Calculations on LiHSe [Ama2] with HSE06 yield a calculated band gap E_g of 3.77 eV.

With r²SCAN, we obtain for CsSrBiBr6 [P312] a calculated band gap E_g of 4.03 eV.

With r2SCAN50, we obtain for Cu₂CdTiS₄ [I4̄2m] (uniaxial strain ε = -1% along [100]) a calculated band gap E_g of 4.58 eV.

With HSE06, we obtain for Sc₂Si₃ [Imm2] a calculated band gap E_g of 0.00 eV.

Calculations on Sr2IrSnN2 [Pmmm] with r²SCAN yield a calculated band gap E_g of 0.00 eV.

With HSE06, we obtain for MgScIrSn [F4̄3m] a calculated band gap E_g of 1.04 eV.

With HSE06+D3, we obtain for InSiS₃ [P3̄1m] (under biaxial strain of -0.5% in the (0001) plane) a calculated band gap E_g of 2.41 eV.

With HSE06, we obtain for La2CuBiS5 [Ima2] a calculated band gap E_g of 2.26 eV.

Calculations on ZrSi₅C₄Ge₂ [P3m1] with HSE12s yield a calculated band gap E_g of 0.00 eV.

Calculations on ScAl3N4 [Amm2] (+2% biaxial strain in the (010) plane) with HSE06 yield a calculated band gap E_g of 4.09 eV.

Calculations on LaCd₂SnGe [I4mm] with r²SCAN yield a calculated band gap E_g of 0.00 eV.

With DD-r2SCANH, we obtain for BaScGeF [P4/nmm] (+2% biaxial strain parallel to (110), zero out-of-plane strain) a calculated band gap E_g of 1.57 eV.

Calculations on HfV2S4Se2 [P-3m1] (on the lattice of HfZr2S4Se2) with HSE06+D3(BJ) yield a calculated band gap E_g of 0.00 eV.

With HSE06, we obtain for C15 TiCo2 [Fd-3m] (+3% biaxial strain in the (110) plane, other dimensions held) a calculated band gap E_g of 0.00 eV.

Calculations on Ti3Ru [P4/mmm] with LDA+SOC yield a calculated band gap E_g of 0.00 eV.

Calculations on RuCuAl₂ [Cmme] with PBEsol yield a calculated band gap E_g of 0.00 eV.

Calculations on Sr4CaO5 [I4/m] with r²SCAN yield a calculated band gap E_g of 3.87 eV.

Calculations on Ba₂LuWO₆ [C2/m] with HISS yield a calculated band gap E_g of 0.00 eV.

With r2SCAN-L, we obtain for ordered Ge₀.₇₅Si₀.₂₅ [P4̄m2] (uniaxial strain ε = -1.5% along [001]) a calculated band gap E_g of 0.45 eV.

With HSE06, we obtain for Fr₆H₂BrCl₃ [Cm] (under biaxial strain of +1.5% in the (100) plane) a calculated band gap E_g of 3.55 eV.

Calculations on NbGaCl₆ [R3̄] with r²SCAN yield a calculated band gap E_g of 1.38 eV.

Calculations on Rb₂HgTe [Fm3̄m] with HSE06 yield a calculated band gap E_g of 2.56 eV.

With HISS, we obtain for V₂Zn₃ [P1̄] a calculated band gap E_g of 0.00 eV.

With PBEsol, we obtain for ordered Y₃ZnAl₁.₅In₀.₅ [I4mm] a calculated band gap E_g of 0.00 eV.

Calculations on Ag₂HgSnS₂Se₂ [Fmm2] (under biaxial strain of +2.4% in the (001) plane) with HSE06 yield a calculated band gap E_g of 0.61 eV.

With optB88-vdW, we obtain for TiAlSe [P4/nmm] a calculated band gap E_g of 0.00 eV.

Calculations on SnGe₅S₂Te₄ [Cm] with LAK yield a calculated band gap E_g of 0.55 eV.

With HSE06, we obtain for InGa3P3Sb [R3m] (+0.5% biaxial strain in the (0001) plane) a calculated band gap E_g of 0.37 eV.

With HISS, we obtain for MoPd2 [Immm] (on the lattice of TiPd2) a calculated band gap E_g of 0.00 eV.

Calculations on Cs3LuBrCl5 [P1] with HISS yield a calculated band gap E_g of 6.51 eV.

With DSH+SOC, we obtain for ZnAlCl4 [P-1] a calculated band gap E_g of 6.05 eV.

With M08-SO, we obtain for Al₂BP₂As [I4̄m2] a calculated band gap E_g of 3.65 eV.